First-principles data

Crystal; System; Functional; Remark; Segregation energy from interstitial solution in bulk iridium to the energetically most favourable site (negative if bound) [eV]
N at the Σ11 (113)[1-10] symmetric tilt grain boundary of fcc Ir; area per solute atom of 0.86 nm²; GGA-PBEsol; the same calculation in r2SCAN missed its lab check; -0.61